First-principles data

1. NiAu3 (P6_3/mmc): EAM (force field) total energy with respect to the P4/mmm structure -0.12 meV atom⁻¹
2. BeCd3Se4 (P-43m): r²SCAN highest Gamma-point phonon wavenumber of the calculated cell 414.1 1/cm
3. WAlO4 (Cmmm), uniaxially strained by -3% along [001]: r²SCAN electronic DOS in a window of about ±0.2 eV centered on the Fermi energy 0.156 states/eV per atom, elastic strain energy 11.85 meV atom⁻¹, applied uniaxial stress (σ > 0 for tension) -13.07 GPa
4. Te4AsP3Se2 (Cm): rVV10 highest Gamma-point phonon wavenumber of the calculated cell 281.4 1/cm